DFT results

PET-OMat-S (machine-learned potential) predicts that LaLuZrGa2 intermetallic in I-4m2 has a bulk modulus K of 59 GPa. DFT (PBEsol) gives InGa5AlAs7 (indium gallium aluminum arsenide) in R3m a bulk modulus K of 67 GPa. PBEsol+D3(BJ) gives Na4Br3F in Pm-3m a bulk modulus K of 28 GPa. hybrid DFT (HSE06) gives LiZn2ScO4 in I-42m a bulk modulus K of 107 GPa. DFT (PBEsol) gives Y7ScO4 (yttrium scandium oxide) in C2 a bulk modulus K of 93 GPa. DFT (r2SCAN) gives PtO in P42/mmc a bulk modulus K of 211 GPa. SevenNet-0 (machine-learned potential) predicts that Fe3Se (iron selenide) in Cmcm (remark: doubtful: it relaxed to a cell whose proportions differ from the given one's by over 8%) has a bulk modulus K of 106 GPa. DFT (PBEsol) gives Ti3Ta3C4Si2 in P3m1 a bulk modulus K of 225 GPa. DFT (PBEsol) predicts that Sc2Zn2AsSbO2 in P4mm has a bulk modulus K of 80 GPa. DFT (r2SCAN) gives ordered ZnTe0.75Se0.25 in Cm (remark: doubtful: this method may have relaxed the cell to another structure than the given one) a bulk modulus K of 16 GPa. MACE-MPA-0 (machine-learned potential) gives MgIn4GaO8 in R3m a bulk modulus K of 122 GPa. PET-OMat-S (machine-learned potential) gives Nb5Ni intermetallic in P4/mmm a bulk modulus K of 175 GPa. MACE-MPA-0 (machine-learned potential) predicts that ordered In0.75Ga0.25P0.75Sb0.25 in R3m has a bulk modulus K of 62 GPa. SevenNet-l3i5 (machine-learned potential) predicts that LiHgBiF6 in P3 has a bulk modulus K of 51 GPa. hybrid DFT (HSE06) predicts that ordered Hf0.5Zr0.5Ni2Al in P-6m2 has a bulk modulus K of 163 GPa. PET-OMat-S (machine-learned potential) predicts that Rb3GaH6 (rubidium gallium hydride) in Fm-3m has a bulk modulus K of 22 GPa. PET-OMat-S (machine-learned potential) gives ScTiNi2 intermetallic in P4/mmm a bulk modulus K of 122 GPa. PET-OMat-S (machine-learned potential) gives BeCu2GeTe4 in I-4 a bulk modulus K of 51 GPa. DFT (PBEsol) predicts that Tl2NaRhF6 (thallium sodium rhodium fluoride) in Fm-3m has a bulk modulus K of 50 GPa. Experiment gives CuInSe2 (I-42d) a bulk modulus of 75 GPa. DFT (PBEsol) gives α-CuInSe2 a bulk modulus K of 63 GPa. SevenNet-l3i5 (machine-learned potential) predicts that ordered AgBTe1.5Se0.5 in C2 has a bulk modulus K of 40 GPa. PET-MAD-S 1.6 (machine-learned potential) predicts that CdAg6Al intermetallic in P4/mmm has a bulk modulus K of 82 GPa. MACE-MPA-0 (machine-learned potential) gives BaCe2Se3 in P-3m1 a bulk modulus K of 53 GPa. PET-MAD-S 1.6+D3(BJ) (machine-learned potential) gives CdIn2GeN4 in I-42m a bulk modulus K of 150 GPa.